Computed values

We ran PET-OMat-S (machine-learned potential) on tetragonal NiCuZn₂Se₄ (space group No. 121) and found that its average volume per atom is 21.8 Å^3/atom.
When rhombohedral HfSn₃S₇Se (space group No. 160) is calculated with hybrid DFT (HSE06), the calculated min. direct gap is 1.567 eV.
When hexagonal NbTe₂ (space group No. 194) ((0001) biaxial strain, ε = -1%) is calculated with vdW-DF2, the density of states within about 0.4 eV of the Fermi energy is 0.683 states/eV per atom.
When orthorhombic Cu₂InSn (space group No. 65) is calculated with DFT (PBEsol), the average volume per atom is 17.3 Å^3/atom.
When tetragonal Fe₃Rh₂ (space group No. 123) is calculated with DFT (PBEsol), the elastic tensor component C13 is 180.8 GPa, the elastic tensor component C33 is 302.3 GPa, the elastic tensor component C44 is 125.0 GPa, the largest atomic spin magnetic moment is 3.191 μB, the Poisson's ratio (Voigt–Reuss–Hill average) is 0.313 and the speed of sound (longitudinal, polycrystalline) is 5.909 km/s.
We ran DFT (r2SCAN) on tetragonal Nb₅Ru (space group No. 123) ((001) biaxial strain, ε = -2%) and found that its density of states within about 0.2 eV of the Fermi energy is 0.704 states/eV per atom, its ΔE vs. the undeformed cell is 16.23 meV per atom and its mean biaxial stress (tension positive) is -7.294 GPa.
When triclinic Pd₈Ni₃Pt (space group No. 1) (uniaxial strain ∥ [100]: +0.8%) is calculated with hybrid DFT (HSE06), the calculated band gap Eg is 0.00 eV.
We ran revTPSS on Bi2RuAlO6 (space group R-3) (remark: doubtful: it includes the strain energy of another functional's geometry) and found that its formation enthalpy is -1.53 eV per atom.
We ran DFT (PBEsol) on Cr2FePt9 (space group P4/mmm) and found that its average volume per atom is 14.4 Å^3/atom.
When tetragonal CrGeAl₂ (space group No. 139) ([100], [001] shear strain component = +1.8%) is calculated with MACE-MPA-0 (machine-learned potential), the ΔE vs. the undeformed cell is 1.014 meV per atom and the τ_shear is 1.266 GPa.
When monoclinic Ca₄SnGeS₆ (space group No. 12) is calculated with DFT (PBEsol), the directionally averaged hole effective mass (harmonic mean) is 0.352 m_e.
We ran DFT (PBEsol) on tetragonal BaCu₂Sn₂ (space group No. 129) (remark: doubtful) and found that its density of states within about 0.2 eV of the Fermi energy is 0.557 states/eV per atom.
When monoclinic HfSnPt₂Se₈ (space group No. 10) ((001) biaxial strain, ε = +0.75%) is calculated with hybrid DFT (HSE06), the calculated min. direct gap is 1.284 eV.
We ran revPBE0 on tetragonal Ag₂FeCuP₂O₈ (space group No. 81) (remark: doubtful: it relaxed to a cell whose proportions differ from the given one's by over 8%) and found that its average volume per atom is 14.5 Å^3/atom.
We ran EAM (force field) on Ni5Co2Ag4 (space group Cm) and found that its GH is 34.03 GPa, its E_Hill is 93.75 GPa, its Poisson's ratio (Voigt–Reuss–Hill average) is 0.377, its speed of sound (longitudinal, polycrystalline) is 4.301 km/s, its transverse elastic wave velocity in the polycrystal is 1.909 km/s and its θD^el is 268.5 K.
When cubic NbMn₄Co (space group No. 216) is calculated with DFT (LDA), the calculated band gap Eg is 0.00 eV.